Calculated properties

Formula & System & Theory & Remark & Barrier to pass through the sheet from its deepest physisorption well [eV] \\
\hline
one N$_{2}$ molecule on H-terminated porous monolayer h-BN (free-standing, ten-atom two-fused-ring pore, 8 rim atoms with one H each) & after relaxation the defect differs on its two sides, one called upper & rev-vdW-DF2 on r2SCAN+rVV10 geometries & r2SCAN+rVV10 missed its lab check on the few such cases measured; partly strain, at r2SCAN+rVV10's lattice constant & 0.28 \\